Se + Y system (two neutral atoms in free space), most stable electronic state found, E = 0 for the dissociated atoms / scalar-relativistic r2SCAN (remark: not checked against measurements) / interaction energy ΔE_int at 1.3 Å 49.75 eV / interaction energy ΔE_int at 1.4 Å 32.92 eV / interaction energy ΔE_int at 1.5 Å 21.48 eV / interaction energy ΔE_int at 1.6 Å 12.76 eV / interaction energy ΔE_int at 1.8 Å 2.370 eV / interaction energy ΔE_int at 2 Å -2.535 eV
CH3CH2CHC adsorbed on Al-terminated γ-TiAl(110) / rev-vdW-DF2 (remark: this method missed its lab check) / formation energy referenced to gas-phase CH₄ and H₂ 3.09 eV
anatase TiO₂ with 3 Ti replaced by Zr in a supercell of 8 formula units, SG P2, 1 SQS cell, unstressed, ideal-anatase axes a ≤ b / DFT (PBEsol) (remark: not checked against measurements) / unit cell parameter a 3.851 Å / unit-cell dimension b 3.851 Å / unit-cell dimension c 10.030 Å / V per formula unit 37.18 Å^3 / maximum deviation of the cell angles from 90° 0.3 degrees
Al at the Cu(111)/TiN(111) coincidence interface with Ti-terminated TiN, 0.66 nm² of interface per solute atom, surface cell ratio 4:3, relative rotation 30°, residual TiN strain -2.4% / -2.4% / RPBE (remark: the same calculation in r2SCAN missed its lab check; an idealized interface, with no sites tried inside the TiN; the conductor would break within itself first) / Rice-Wang change in work of separation per solute atom, solute on the Cu fracture surface (negative if embrittling) 0.13 eV
Nb [#229], H–vacancy complex / r2SCAN+rVV10 on rescaled r2SCAN geometries (remark: not checked against measurements) / log10 of the vacancy concentration per host atom required to trap 50% of the H at 100 °C -5.8 / log10 of the vacancy concentration per host atom required to trap 50% of the H at 400 °C -3.4 / log10 of the vacancy concentration per host atom required to trap 50% of the H at 800 °C -2.4
the gas-phase reaction AlH(CH3)Br → AlHBr + CH3 / optB88-vdW//PBE0-D3(BJ) (remark: not checked against measurements) / ΔH_rxn at 298 K 322.2 kJ/mol
CHF3 adsorbed on Rh(111) / RPBE//rev-vdW-DF2 (remark: the same calculation in rev-vdW-DF2 missed its lab check) / binding energy to the surface (negative if bound) 0.10 eV / ΔEf (vs. HF(g), CH₄(g), H₂(g)) 2.47 eV
reaction SiClI₂(a) → SiI₂(a) + Cl(a) on IrSi(011), Si termination, b < a < c axis convention / r2SCAN+rVV10//rev-vdW-DF2 (remark: the same calculation in rev-vdW-DF2 missed its lab check; the saddle has no imaginary mode on a rigid slab) / transition-state energy relative to the adsorbed reactant 0.14 eV
extra ruthenium atom in porous organosilicate glass (SiCOH) with a 2:3 methyl-to-Si ratio, charge state q = 0, arithmetic mean over cells / DFT (r2SCAN) (remark: not checked against measurements; the glass is a bond-switching model; charge or spin leaves the guest in some cells; an electronic state is unsure; a lower path may be missing; a saddle is unconfirmed) / migration barrier over 10 Å from the lowest-energy site 3.81 eV
Sr₂TiO₄ (Ruddlesden-Popper), (001) thin film, 0% in-plane biaxial strain, I4/mmm, ideal Ruddlesden-Popper setting with a ≤ b / PBEsol on r2SCAN+rVV10 geometries (remark: not checked against measurements) / mean Born effective charge Z*aa of O -2.95 e / mean oxygen dynamical effective charge along the b axis -2.95 e / mean cc component of the Born effective charge tensor of O -2.64 e
P6₃mc phase of GaN with 1.39% of its gallium atoms replaced by silicon (6.1×10²⁰ cm⁻³), non-SOC calculation, ordered array of neutral impurities, host at its undoped r2SCAN lattice constants / LAK on r2SCAN geometries (remark: not checked against measurements) / dopant scattering strength for electrons 0.65 eV from the band edge at scattering vector 0.40 Å⁻¹, as rms matrix element times cell volume 59 eV Å³
bixbyite In₂O₃ [#206], indium vacancy, In site type: 6 × O at mean 2.19 Å, spin polarization 3 μB at q = +2 and 2 μB at q = +1 / DFT (r2SCAN) (remark: the same atoms are lower as another defect; the spin is unsure; one charge would lose its carrier to a band; this method missed its lab check) / (+2/+1) double donor level above the valence band -0.12 eV / (+2/+1) double donor level below the conduction band 1.79 eV
hexagonal GaN, hydrogen at an interstitial site paired with the nitrogen self-interstitial, charge +1, spin 1/2, about C1 symmetry, nucleus: Ga with 4 N at 1.95 to 1.97 Å, 2.91 Å from the atom with the most spin / hybrid DFT (HSE06) (remark: the isotropic part lacks core polarization) / gallium-69 contact hyperfine constant -13.2 MHz / axial hyperfine coupling constant b of ⁶⁹Ga (with A∥ = a + 2b) 0.84 MHz
freestanding (001)-oriented ZrO₂ thin film 6 cation layers thick, cut from the ferroelectric orthorhombic Pca2_1 phase, polar axis c, each side gains 2 H₂O for every 27 Å² cell, face names follow the film's polarization when cut / LDA on r2SCAN+rVV10 geometries (remark: the same calculation in r2SCAN+rVV10 missed its lab check; the film left that phase as it relaxed, and what it became depends on the search; rough, as the bare film leaves this phase) / reaction energy per H₂O taken up by the bare film (negative if exothermic) -2.104 eV
monoclinic HfO₂(1̄11) with hydroxyl coverages of 2.3 OH/nm² (terminal) and 2.3 OH/nm² (bridging), reaction O-H* + MoOCl4 → O-MoOCl3* + HCl (first ligand exchange), periodic surface cell, 1.31 nm² / r2SCAN+rVV10 / bond distance of the new Mo-O bond in the product state 1.75 Å
adsorbed PH₃ on bare amorphous InGaZnO₄, 0.86 intact molecules per nm² / rev-vdW-DF2//r2SCAN+rVV10 (remark: not checked against measurements; one small patch, and a learned potential made the glass) / ΔE_ads (negative means binding) -1.02 eV
the gas-phase dissociative electron attachment e⁻ + SnMe2(OH) → SnMe2⁻ + OH / B2GP-PLYP-D3(BJ)//ωB97X-D3(BJ) (remark: not checked against measurements) / 0 K thermochemical threshold energy 2.08 eV
SiH2Cl2 adsorbed on Ni/Si-terminated NiSi(111) precovered with 0.6 iPr-dad per nm², 1.54 nm² cell, iPr-dad: 1,4-diisopropyl-1,4-diazabutadiene / optB88-vdW//rev-vdW-DF2 (remark: the same calculation in rev-vdW-DF2 missed its lab check on clean surfaces) / binding energy to the surface (negative if bound) -0.56 eV
amorphous Al₂O₃ film surface with an areal OH density of 7.2/nm², reaction HCOOH → CHO2* + H*, 1.11 nm² supercell, gas pressure 10 Pa / transition-state theory on optB88-vdW//r2SCAN+rVV10 (remark: r2SCAN+rVV10 missed its lab check on sticking probabilities; includes a surface proton's move; no saddle was found; one patch of a glass that a learned potential made; the product can fall back, so it assumes a further step that takes 1 s; the slab has a lower form) / log10 of the site-normalised net rate (s⁻¹) at 150 °C, parallel reactions not considered 2.0 / log10 of the site-normalised net rate (s⁻¹) at 250 °C, parallel reactions not considered -1.0 / log10 of the site-normalised net rate (s⁻¹) at 350 °C, parallel reactions not considered -3.0 / log10 of the site-normalised net rate (s⁻¹) at 450 °C, parallel reactions not considered -4.5
C vacancy with N in place of Si beside it near the interface of SiO2 on the polar faces of 4H-SiC, in the 4H-SiC, 3.8 Å away from interface 1 with SiO₂, Si face (0001) / hybrid DFT (HSE06) (remark: one site in one model; the defect moves or rebonds away from this site; includes a wider rearrangement of the stack; not checked against measurements) / passivation reaction energy (negative if exothermic) exchanging atoms with N2 molecules and Si (Fermi level at mid-gap of 4H-SiC) 0.25 eV
Dy-doped m-ZrO₂ (P21/c), 6.25 cat% Dy, with 1.56% compensating O vacancies, zero pressure, one Zr₃₀Dy₂O₆₃ SQS / DFT (LDA) (remark: not checked against measurements) / relative energy with respect to the ferroelectric Pca2_1 phase -29.0 meV per formula unit
indium-doped wurtzite AlN (41.7% of cation sites), σ = 0, monodomain, single SQS configuration, Al₂₈In₂₀N₄₈ / DFT (PBEsol) (remark: not checked against measurements) / e33 1.27 C/m² / e31 -0.60 C/m² / e15 -0.40 C/m² / clamped-film piezoelectric coefficient e31,f -1.02 C/m²
zincblende GaSb, molybdenum at an interstitial site / DD-RSH-CAM (remark: an unsure finite-size correction; a lower state may be missing; this method missed its lab check on levels) / ZPL position for electron capture by a center of charge +1 0.61 eV / reorganisation energy λ for electron capture by a centre of charge +1 0.10 eV / mean phonon energy ħω for electron capture at q = +1 18 meV / Huang–Rhys factor S (lower bound, electron capture, q = +1) 5.8 / classical ΔEb for nonradiative electron capture at charge +1 0.63 eV / luminescence band maximum for radiative capture of an electron by the defect with charge +1 0.51 eV
Al₃Ru₂ [#139], O bound to the Al vacancy, the lowest of the inequivalent Al sites, O next to 4 Al and 1 Ru, one Ru atom moved from its own site to a site of Al / RPBE on rescaled r2SCAN geometries (remark: not checked against measurements) / binding energy Eb between the vacancy and the O interstitial (zero-point vibrations omitted, positive if binding is favourable) 1.08 eV / vacancy trap binding energy for the oxygen interstitial (attraction positive, r2SCAN ZPVE included) 1.10 eV
alpha-GeTe [R3m], Co on Ge's site / r2SCAN+rVV10 with HSE06 band edges (remark: spin-orbit coupling matters here, and is left out; less sure for a partly filled d or f shell; a charge may not be stable; this method missed its lab check) / (-1/-3) transition level above the valence band 0.61 eV / (-1/-3) transition level below the conduction band 0.11 eV
gaseous IF3⁻, doublet, anion of: iodine trifluoride / ωB97X-D3(BJ) / minimum center–ligand bond length r(I–F) 2.038 Å / center-to-ligand d_max(I–F) 2.263 Å / minimum F-I-F angle 91 degrees / max. bond angle F-I-F 176 degrees
amorphous In-Ga-Zn oxide (In:Ga:Zn = 1:1:4), In atom (neighbours O at 2.07, 2.12, 2.14, 2.16 and 2.26 Å; nearest metal Zn at 2.99 Å; 2.5 Å from the defect) at an O vacancy holding two H (charge +1; as two H on metals; the missing O was bonded to 2 In and 2 Zn; nearest metals Zn at 2.0 Å, In at 2.0 Å, Zn at 2.2 Å, In at 2.9 Å and Ga at 3.0 Å) / DFT (r2SCAN) (remark: a learned potential made the glass; the structure isn't a minimum in HSE06; this method's Ga and In couplings were 30 to 70% too small in two measured radicals; the isotropic part lacks core polarization; this form is never the stable one in HSE06) / ¹¹⁵In Fermi contact hyperfine coupling -78.1 MHz / ¹¹⁵In HFCC (smallest-magnitude principal component) -75.5 MHz / principal ¹¹⁵In hyperfine coupling constant of intermediate magnitude -78.2 MHz / largest-magnitude principal value of the ¹¹⁵In hyperfine tensor -80.5 MHz
In2O3 (Ia-3) with Si on 6.25% of the In sites (1.9×10²¹ cm⁻³), periodic array of neutral dopants, site beside 6 O, at the undoped r2SCAN lattice, site symmetry -3, no spin-orbit coupling / DFT (r2SCAN) (remark: the same calculation in HSE06 missed its lab check; another form is close in energy, and other methods may prefer it) / Fermi energy EF above the valence-band maximum (VBM) 3.197 eV / optical band gap widening 1.575 eV / electron conductivity effective mass 0.479 m0 / ħω_p 2.35 eV
gaseous SnCpMe3, name: (cyclopentadienyl)trimethyltin / binary-encounter-Bethe (BEB) theory on Hartree-Fock orbitals with an ωB97M-V threshold (remark: not checked against measurements) / electron-impact total ionization cross section (TICS) at 50 eV 22.9 Å² / electron-impact total ionization cross section (TICS) at 70 eV 23.9 Å² / electron-impact total ionization cross section (TICS) at 100 eV 23.0 Å² / electron-impact total ionization cross section (TICS) at 200 eV 17.8 Å² / electron-impact total ionization cross section (TICS) at 500 eV 10.3 Å² / electron-impact total ionization cross section (TICS) at 1000 eV 6.19 Å²
BH₃ on θ = 0.25 ML O (hcp hollows, 2×2) on Ru(0001), 0.99 intact molecules per nm² / r2SCAN+rVV10 (remark: at best metastable, as a reacted form is lower in r2SCAN+rVV10) / shortest bond from adsorbate B to surface Ru 2.17 Å / shortest bond from adsorbate H to surface Ru 1.71 Å / largest Δr(B–H) upon adsorption 0.173 Å
Al₂O₃/GaN(0001) stack, O atom (bonded to 3 Al at 1.71 to 1.93 Å; 3.0 Å from the defect's centre; 2.9 Å into the amorphous Al2O3 from the interface at the N face (000-1) of GaN) at interstitial H (charge -1; 5.0 Å into the amorphous Al2O3 from the interface at the N face (000-1) of GaN) in a stack / r2SCAN ΔSCF on HSE06 geometries (remark: atoms' shifts narrowly missed their lab check; one small model of the interface; the glass has partly ordered) / O 1s core-electron binding energy shift (ΔCEBE), zeroed at the interior average of the amorphous Al₂O₃ film without the defect -0.23 eV
w-AlN, hydrogen at an interstitial site paired with the nitrogen self-interstitial, defect charge of -2 / DFT (r2SCAN) (remark: such values missed their lab check, which had only other elements) / initial-state Al 2p core-level shift ΔEB with respect to the perfect crystal for the atom at 1.3 Å from the defect centre -1.60 eV / initial-state Al 2p core-level shift ΔEB with respect to the perfect crystal for the atom at 2.0 Å from the defect centre -1.61 eV / initial-state ΔEB(Al 2p), defective minus perfect crystal, for a single atom 2.5 Å from the defect centre (lower signed value of 2 site types there) -1.27 eV / initial-state ΔEB(Al 2p) w.r.t. perfect crystal (one atom at r = 2.5 Å from defect center, higher-valued of 2 site types at this r) -1.19 eV / initial-state Al 2p core-level shift ΔEB with respect to the perfect crystal for the atom at 2.7 Å from the defect centre -0.61 eV / initial-state Al 2p core-level shift ΔEB with respect to the perfect crystal for the atom at 2.8 Å from the defect centre -0.75 eV